Simulation summary

Within HSE06, GaAl₄P₂As₃ (R3m, #160) ([112̄0], [0001] shear strain component = +5.4%) is found to have an average nearest-neighbor distance ⟨dNN⟩ of 2.397 Å, a shortest P–X distance (X in the first shell) of 2.370 Å and a first-shell P bond distance (max.) of 2.417 Å.
Within PBEsol, TiFe₂Sn (P4/mmm, #123) is found to have a mass density of 8.672 g/cm3, an average nearest-neighbor distance ⟨dNN⟩ of 2.588 Å, an a of 4.159 Å, a c lattice constant of 3.080 Å and a Sn-site bond length averaged over the 8 nearest neighbours of 2.588 Å.
Within PET-OMAD-S (machine-learned potential), Pd5InSb (P4/mmm) (remark: without LO-TO splitting) is found to have a maximum zone-center phonon frequency (no LO-TO splitting) of 218 cm^-1.
ReFeRhGe (F4̄3m, #216) was studied in HSE06 (remark: doubtful; without LO-TO splitting), where its maximum zone-center phonon frequency (no LO-TO splitting) equals 200 cm^-1.